Calculated properties

Compound  Case  Theory  Remark  Result
Si at the coincidence-type interphase boundary between (111)-oriented Cu and (0001)-oriented, Ta-terminated trigonal Ta$_{2}$N  minimum-energy site, areal solute density 1/0.72 nm⁻², commensurate 13:9 surface cells, θ = 13.9°, ε(Ta$_{2}$N) = -1.2%, -1.2%  r2SCAN  an idealized interface, with no sites tried inside the Ta2N  shortest Si-Cu distance from the solute 2.31 Å; shortest Si-Ta distance from the solute 2.50 Å; Bader charge of the Si solute 0.07 e; Voronoi volume of the Si solute 10.9 Å³
Si substituting for Cu at the coincidence interface of Al-terminated θ-CuAl2(001) with two sheets of graphene  most stable site, one solute atom per 1.08 nm², matched at 3:20 surface cells, rotated by 15°, graphene strained by 3.5% and -0.4%  r2SCAN+rVV10  an idealized interface, with no sites tried inside the graphene  shortest Si-Cu distance from the solute 2.45 Å; shortest Si-Al distance from the solute 2.57 Å; Voronoi volume of the Si solute 15.7 Å³